DFT results

HISS+SOC predicts that the (11-20) surface of NiAuSnSb [P3m1] (8.2 Å film) (remark: doubtful: it includes the strain energy of another functional's geometry) has a surface energy σ of 0.92 J/m^2. DFT-HSE06 predicts that SrCaSi<sub>4</sub> [P-3m1] has a mean density of states in a window of roughly ±0.4 eV centred on E<sub>F</sub> of 0.131 states/eV per atom. r²SCAN+D3(BJ) predicts that Ti<sub>2</sub>Ta<sub>5</sub> [I4/mmm] has a mean density of states in a window of roughly ±0.4 eV centred on E<sub>F</sub> of 1.475 states/eV per atom. HSE12+SOC predicts that a (100) film of AgAlO2 (about 11 Å thick) has a conduction band minimum below the vacuum level of 4.26 eV. DFT-r2SCAN gives NbCoP [Pnma] a formation energy per atom of -0.88 eV/atom. DFT-HSE06 predicts that RbKPb<sub>2</sub>As<sub>2</sub> [P3m1] has a theoretical largest energy gap near the Fermi level of 0.650 eV and a theoretical E<sub>gap</sub> (HOMO-LUMO) of 0.650 eV. MN12-L predicts that substitutional aluminum on the boron site in T2-phase Ta<sub>5</sub>B<sub>2</sub>Ge (25% Al doping) has a mean density of states in a window of roughly ±0.4 eV centred on E<sub>F</sub> of 0.361 states/eV per atom. DFT-PBEsol predicts that HfZrPd<sub>2</sub>Ge<sub>2</sub> [Pmn2<sub>1</sub>] has a formation energy per atom of -0.94 eV/atom. rev-vdW-DF2 predicts that the (11-20) facet of SrHgPb [P6<sub>3</sub>mc] (slab thickness = 10.0 Å) (remark: doubtful: the gap is so narrow that the bands may be crossed or inverted) has a theoretical bandgap of 0.05 eV. DFT-HSE06 predicts that Ti<sub>2</sub>Mo<sub>3</sub>Si<sub>4</sub> [P2<sub>1</sub>/c] has a theoretical bandgap of 0.00 eV. DFT-PBEsol gives a neutral hafnium-site vacancy in ScHfN [P3m1] (calculated in a cell of 27 atoms) a mean density of states in a window of roughly ±0.4 eV centred on E<sub>F</sub> of 0.749 states/eV per atom. N12 gives substitutional chlorine on the carbon site (site 3 of 3) in Ti<sub>4</sub>Cr<sub>2</sub>C<sub>3</sub>N<sub>3</sub> [P3m1] (substitution level 1/12) a mean density of states in a window of roughly ±0.4 eV centred on E<sub>F</sub> of 0.410 states/eV per atom, a near-E<sub>F</sub> spin polarization of 7.15 %, a total spin moment per cell of 12.7 μB and a maximum local spin moment of 2.194 μB.